Simulation summary

MACE-MPA-0 (machine-learned potential) gives HfZrTi2As2 in Cmcm a polycrystalline shear wave velocity of 3.102 km s⁻¹ and an elastic-constant Debye temperature T_D of 398.1 K.